Calculations on a Mo atom occupying a Ti lattice site (13-fold site) in Ti4In2C (#141) (on 1 of 16 sublattice sites) with r2SCAN+D3(BJ)-ATM yield a substitution energy of 0.98 eV.

Calculations on the (100) facet of Na2CdGeO4 (#82) (7.7 Å slab) with r2SCAN yield a surface energy of 1.03 J/m2.

Calculations on a nanosheet of ZrTeS4 (#10) (layer count 1) with HSE06+D3 yield a mean distance to the nearest neighbour of 2.579 Å, a height between the outermost atoms of 2.925 Å, a lattice constant a of 3.709 Å and a lattice constant b of 6.531 Å.

With r2SCAN, we obtain for the (311) facet of BaBi3 (#221) (6.1 Å slab) a work function of 3.38 eV.

Calculations on the (100) facet of ZrTiSn (#129) (9.9 Å slab) with r2SCAN+SOC yield a surface energy of 1.94 J/m2.

With r2SCAN, we obtain for Zn substituting for Ga in In2GaP3 (Pmn21) (1 in 4) a substitution energy of 0.98 eV.

With r2SCAN+SOC, we obtain for Ta3Pt4 (#139) a density of states within about 0.2 eV of the Fermi level of 0.454 states/eV per atom.

Calculations on CdSiP2 (#122) with HSEsol yield a calculated widest gap near the Fermi level of 1.895 eV and a calculated gap between filled and empty levels of 1.895 eV. In the lab, CdSiP2 (I-42d) shows a band gap of 2.2 eV.

With LDA, we obtain for the (10-10) facet of Sc3NiAl5 (#189) (5.8 Å slab) a work function of 3.75 eV.

With HSE12s, we obtain for the (010) surface of CaMg2Cu2 (C2/m) (8.1 Å film) a calculated band gap of 0.00 eV.

Calculations on Mg4Sc5Al (P4/mmm) with MACE-MPA-0 (machine-learned potential) (remark: without LO-TO splitting) yield a highest zone-center phonon of 262 cm-1.

Calculations on a vanadium atom occupying a Sn lattice site (next to 2 S and 4 Te) in TiSn3S4Te4 (#5) (on 1 of 6 sublattice sites) with rev-vdW-DF2 (remark: doubtful: it includes the strain energy of another functional's geometry) yield a substitution energy of -1.40 eV.

Calculations on a Pb atom occupying a Cu lattice site in wurtzite-stannite MgCu2SiS4 (on 1 of 8 sublattice sites) with LDA (remark: doubtful: it includes the strain energy of another functional's geometry) yield a substitution energy of 2.61 eV.

With SOGGA11, we obtain for a neutral N vacancy (site 2 of 4) in ZrTi2N3 (P-3m1) (48-atom cell, from the pure elements) (remark: doubtful: it includes the strain energy of another functional's geometry) a formation energy of 2.48 eV.

Calculations on HgZn7S8 (Cm) with r2SCAN yield a calculated widest gap near the Fermi level of 1.945 eV and a calculated gap between filled and empty levels of 1.945 eV.

With MACE-MPA-0 (machine-learned potential), we obtain for Sc4TaP5 (#71) a volume of 17.8 Å³/atom.

Calculations on the (101) surface of Ta5Mo4 (I4/mmm) (12.1 Å film) with PBEsol yield a work function of 3.93 eV.

With PET-OMat-S (machine-learned potential), we obtain for AgAuCuSn (#156) a shear modulus (Hill average) of 10.63 GPa, a Young's modulus (Hill average) of 30.53 GPa, an elastic constant C11 of 84.67 GPa, an elastic constant C12 of 80.97 GPa, an elastic constant C13 of 63.94 GPa and an elastic constant C33 of 141.2 GPa.

Calculations on Co2Cu4AgAl (#25) with r2SCAN (remark: doubtful: the cell and its end members may not have kept one structure) yield an energy of mixing from Co2Cu5Al and Co2Ag5Al in the Pmm2 structure of 32.70 meV/atom.

With BEEF-vdW, we obtain for the (110) surface of In2NAs (Pmc21) (10.1 Å film) an ionization potential of 5.21 eV.

Calculations on a Si atom occupying a N lattice site (6-fold site) in CaTiN2 (#59) (on 1 of 16 sublattice sites) with BLYP (remark: doubtful: it includes the strain energy of another functional's geometry) yield a substitution energy of 4.73 eV.

Calculations on La3Ag2NiSn3 (#189) with HSE06 yield a formation energy of -0.62 eV/atom.

Calculations on a nanosheet of SnTeS4 (#31) (layer count 1) with LDA yield an electron affinity of 5.27 eV.

Calculations on a neutral Sn vacancy in Zr6CoSn2 (P-62m) (27-atom cell, from the pure elements) with MACE-MPA-0 (machine-learned potential) yield a formation energy of 3.26 eV.

With PBEsol, we obtain for the (100) facet of HfTaAg (#129) (13.5 Å slab) a work function of 3.85 eV.

With PBEsol, we obtain for the (010) facet of ordered Cd0.75Zn0.25S0.75Se0.25 (#8) (4.1 Å slab) an electron affinity of 3.68 eV.

Calculations on the (110) surface of WPd8 (I4/mmm) (17.4 Å film) with r2SCAN yield a work function of 4.75 eV.

Calculations on the (100) facet of Fe2Co3Ni4 (#12) (10.0 Å slab) with r2SCAN+rVV10 yield a magnetic moment of 1.61 μB/atom.

With rVV10, we obtain for the (100) facet of BaMg2Ge2 (#139) (4.6 Å slab) a work function of 3.09 eV.

With r2SCAN, we obtain for Sr5Nb2V2O15 (#156) a volume of 12.6 Å³/atom.

With LDA, we obtain for a Sb atom occupying a Te lattice site in ordered Mg0.5Cd0.25Hg0.25Te (#82) (on 1 of 16 sublattice sites) (remark: doubtful: it includes the strain energy of another functional's geometry) a substitution energy of 1.72 eV.

Calculations on MnCoPdAu6 (#8) with MACE-MPA-0 (machine-learned potential) yield a formation energy of 0.01 eV/atom.